## a regular Si atom (as a self-trapping site) near the interface of amorphous SiO2 on amorphous InGaZnO4 (model 2), 6.1 Å into the amorphous SiO2 from interface 2, at a site bonded to 4 O
DFT-r2SCAN results
remark: one site in one model; shallow levels aren't counted
equilibrium charge state over the entire bandgap of amorphous InGaZnO4: 0.00 e

## Sn_Ga near the a-Al2O3/a-InGaZnO4 interface, in the amorphous InGaZnO4, 2.5 Å away from interface 2
DFT-r2SCAN results
remark: one site in one model; shallow levels aren't counted
equilibrium charge state over the entire bandgap of amorphous InGaZnO4: 1 e